Sc3ZnO (scandium zinc oxide) [#176]; DFT (PBEsol); electronic density of states near the Fermi level (within about 0.4 eV): 0.830 states/eV per atom
orthorhombic calcium hydride; DD-RSH-CAM; computed bandgap: 4.87 eV
ZrTiSe2Te2, Br substituting for Te (site 4 of 4) in a sheet, 1 in 12; r2SCAN meta-GGA; work function: 4.99 eV
TaNbNi2Si2 (tantalum niobium nickel silicide) [#31]; HSE06 hybrid DFT; computed bandgap: 0.00 eV
Sr5Cu2O8 (strontium copper oxide) [#139], Pb-on-Sr substitution (site 2 of 2), sublattice concentration 1/15; SevenNet-l3i5 (machine-learned potential); energy of substitution: 3.64 eV
Hg2SiTe4 [#121]; PET-MAD-S 1.6 (machine-learned potential); shear modulus (VRH average): 11.52 GPa; polycrystalline Young's modulus (Hill): 29.89 GPa; C11: 34.86 GPa; C12: 14.42 GPa; C13: 22.63 GPa; C33: 34.23 GPa
AgInS2 (silver indium sulfide) [#33], (100) slab, slab thickness = 7.0 Å; vdW-DF2; IP: 6.16 eV
CsCl-type iron monoaluminide, Ti-on-Al substitution, sublattice concentration 1/16; PBEsol+DMFT; largest screened d-shell local moment in the paramagnetic phase: 0.642 μB; largest instantaneous d-shell moment m_inst: 1.749 μB
intermetallic Ca6Mg5Al [#12], neutral Ca vacancy (next to 1 Al, 6 Ca and 7 Mg), 24-atom supercell, referenced to the pure elements; HSE06 hybrid DFT (remark: doubtful: it includes the strain energy of another functional's geometry); formation energy: 0.94 eV
Zr2TiNi [P4mm], (110) surface, 8.7 Å film; DFT (PBEsol); surface energy γ: 1.79 J/m2
La2AsSe [I41/amd]; PET-OMAD-S (machine-learned potential); C44: 5.48 GPa; ν (Hill average): 0.382; longitudinal wave speed cL in a polycrystal: 3.997 km/s; isotropic aggregate VS: 1.748 km/s; elastic Debye temperature θD: 193.0 K
intermetallic Ni8Cu(110) [#139], slab thickness = 20.8 Å; SOGGA (remark: doubtful: it includes the strain energy of another functional's geometry); surface energy γ: 2.80 J/m2
Au2GaSn2 [Cmc21]; r2SCAN meta-GGA; atomic volume: 24.1 Å^3/atom
Tl3CdSb (thallium cadmium antimonide) [#11]; DFT (PBEsol); ρ: 10.34 g cm⁻³; average distance d_avg from Sb to the 12 nearest atoms: 3.436 angstrom
Gd2Ni12As7 (gadolinium nickel arsenide) [#174], Lu-on-Gd substitution (15-fold site), sublattice concentration 1/4; r2SCAN meta-GGA; energy of substitution: 0.18 eV
K2NiCl4 (potassium nickel chloride) [#139], (100) slab, slab thickness = 11.8 Å; HSE06 hybrid DFT (remark: doubtful: the cells may be in different spin or electronic states, so their differences needn't come from the stated change); computed bandgap: 2.72 eV